First-principles data

crystal & symmetry & case & theory & result \\
\hline
orthorhombic Ba2SrO3 & #63 & at p = 3 GPa & DFT-r2SCAN & lattice parameter a 11.08 angstrom; length of lattice vector b 6.312 angstrom; lattice parameter c 6.398 angstrom; density ρ 6.090 g/cm³; average nearest-neighbor distance ⟨d_NN⟩ 2.600 angstrom; distance from oxygen to the closest atom in its first coordination shell 2.553 angstrom \\
rhombohedral ordered Cd0.5Zn0.5Se & #160 & - & DFT-r2SCAN & lattice parameter a 4.159 angstrom; lattice parameter c 20.61 angstrom; density ρ 5.419 g/cm³; average nearest-neighbor distance ⟨d_NN⟩ 2.504 angstrom; distance from selenium to the closest atom in its first coordination shell 2.443 angstrom; maximum first-shell Se–neighbour separation r_max 2.646 angstrom \\
tetragonal Ba4Hf3O10 & #139 & at p = 8 GPa & DFT-r2SCAN & lattice parameter a 4.110 angstrom; lattice parameter c 29.62 angstrom; density ρ 8.261 g/cm³; average nearest-neighbor distance ⟨d_NN⟩ 2.215 angstrom; distance from barium to the closest atom in its first coordination shell 2.554 angstrom; maximum first-shell Ba–neighbour separation r_max 2.914 angstrom \\
tetragonal Nb2Ni3RhAl6 & #107 & at p = 20 GPa & DFT-r2SCAN & lattice parameter a 3.968 angstrom; lattice parameter c 18.88 angstrom; density ρ 7.001 g/cm³; average nearest-neighbor distance ⟨d_NN⟩ 2.472 angstrom; distance from nickel to the closest atom in its first coordination shell 2.393 angstrom; maximum first-shell Ni–neighbour separation r_max 2.462 angstrom \\